YSc4Pd5 (space group P4/mmm), (101) surface, 6.5 Å film | PBEsol | surface energy 1.69 J/m2
(10$\bar{1}$0)-oriented EuHgPb surface (space group P6$_3$mc), 12.9 Å thick layer | HSEsol (remark: doubtful: it includes the strain energy of another functional's geometry) | surface energy 0.94 J/m2
BaSr2Pd (space group Cmcm), (001) surface, 5.2 Å film | MACE-MPA-0 (machine-learned potential) | surface energy 0.27 J/m2
YRe4Si2 (space group P42/mnm), (001) surface, 10.3 Å film | SG4 (remark: doubtful: it includes the strain energy of another functional's geometry) | surface energy 3.11 J/m2
RbScO2 (space group I-42d), (110) surface, 6.3 Å film | PBEsol | surface energy 1.00 J/m2
(001)-oriented ZrNiSi$_2$ surface (space group Cmcm), 13.4 Å thick layer | SG4 (remark: doubtful: it includes the strain energy of another functional's geometry) | surface energy 1.78 J/m2
(100)-oriented Pt$_7$SnSb$_2$ surface (space group I4/mmm), 7.9 Å thick layer | r²SCAN+SOC (remark: doubtful: it includes the strain energy of another functional's geometry) | surface energy 1.30 J/m2
RbO2 (space group C2/c), (010) surface, 4.5 Å film | HSE06 (remark: doubtful: it includes the strain energy of another functional's geometry) | surface energy 0.13 J/m2
(100)-oriented Sc$_5$PSe$_4$ surface (space group I4/m), 12.8 Å thick layer | PBEsol | surface energy 0.96 J/m2
(110)-oriented AgP$_3$O$_8$ surface (space group C2/m), 4.1 Å thick layer | r²SCAN+D3(BJ)-ATM | surface energy 0.45 J/m2
(100)-oriented In$_4$PAs$_2$Sb surface (space group I$\bar{4}$2m), 6.1 Å thick layer | r²SCAN+D3(BJ) | surface energy 0.85 J/m2
(11$\bar{2}$0)-oriented ZrMo$_2$SiC$_4$ surface (space group P3m1), 6.8 Å thick layer | r2SCAN | surface energy 2.10 J/m2
(010)-oriented K$_2$BeO$_2$ surface (space group P2$_1$/c), 8.6 Å thick layer | r2SCAN | surface energy 0.47 J/m2
(0001)-oriented MoPt$_3$Pd$_3$ surface (space group P6$_3$/m), 9.0 Å thick layer | optB88-vdW (remark: doubtful: it includes the strain energy of another functional's geometry) | surface energy 1.93 J/m2
Sc2Ru3Al (space group Cmmm), (010) surface, 13.1 Å film | LDA (remark: doubtful: it includes the strain energy of another functional's geometry) | surface energy 2.31 J/m2
(010)-oriented Ti$_2$Nb$_2$In surface (space group C2/m), 11.1 Å thick layer | PBEsol | surface energy 2.05 J/m2
(100)-oriented MoRh$_4$Pt$_4$ surface (space group I4/mmm), 16.3 Å thick layer | MS-B86bl (remark: doubtful: it includes the strain energy of another functional's geometry) | surface energy 2.55 J/m2
(11$\bar{2}$0)-oriented TiTaNb$_2$C$_3$ surface (space group R3m), 7.8 Å thick layer | HSE06 (remark: doubtful: it includes the strain energy of another functional's geometry) | surface energy 3.53 J/m2
(11$\bar{2}$0)-oriented Ti$_2$Ta$_2$Ru$_3$Cu surface (space group R3m), 10.9 Å thick layer | MACE-MPA-0 (machine-learned potential) | surface energy 1.95 J/m2
Ti5NiGa4 (space group P4/mmm), (101) surface, 11.0 Å film | r2SCAN | surface energy 2.03 J/m2
(0001)-oriented Lu$_2$O$_3$ surface (space group R$\bar{3}$c), 9.8 Å thick layer | HSE06 | surface energy 1.65 J/m2
(100)-oriented HfTiNiSi$_2$ surface (space group I$\bar{4}$m2), 9.5 Å thick layer | PET-OMat-S+D3(BJ) (machine-learned potential) | surface energy 2.32 J/m2
TiRh (space group Cmcm), (001) surface, 8.5 Å film | HSE06 (remark: doubtful: it includes the strain energy of another functional's geometry) | surface energy 2.28 J/m2
(010)-oriented Cd$_4$HgSeTe$_4$ surface (space group Imm2), 11.4 Å thick layer | HSE12 (remark: doubtful: it includes the strain energy of another functional's geometry) | surface energy 0.27 J/m2